formula; symmetry; functional; remark; result
Cd3PbSe2Te2; Cm; DFT-PBEsol; -; "hole mass (harmonic mean over directions) 0.526 m_e; shear modulus (Hill average) 9.69 GPa; Young's modulus (Hill average) 26.44 GPa; Poisson's ratio (Hill average) 0.364; longitudinal speed of sound in a polycrystal 2.696 km/s; transverse speed of sound in a polycrystal 1.247 km/s"
MnCaTe2O8; C2/m; DFT-PBEsol; doubtful; hole mass (harmonic mean over directions) 0.408 m_e
LaCsSe2; P-3m1; DFT-r2SCAN; -; hole mass (harmonic mean over directions) 0.712 m_e
Lu2S2Te; P-3m1; DFT-PBEsol; -; "hole mass (harmonic mean over directions) 0.321 m_e; shear modulus (Hill average) 25.55 GPa; Young's modulus (Hill average) 68.30 GPa; elastic constant C11 96.24 GPa; elastic constant C12 61.26 GPa"
SbLaO3; R3m; DFT-PBEsol; -; "hole mass (harmonic mean over directions) 1.306 m_e; shear modulus (Hill average) 14.07 GPa; Young's modulus (Hill average) 38.65 GPa; highest zone-centre vibration of the computed cell 687.1 cm⁻¹; Poisson's ratio (Hill average) 0.373; longitudinal speed of sound in a polycrystal 3.724 km/s"
Ga2ZnS2Te2; P1; DFT (LDA); -; hole mass (harmonic mean over directions) 0.280 m_e
LaYGeMoO8; I-4; LMBJ; doubtful; hole mass (harmonic mean over directions) 2.901 m_e
Ga2AgNaS2Te2; C2; r2SCAN+D3(BJ)-ATM; -; hole mass (harmonic mean over directions) 0.381 m_e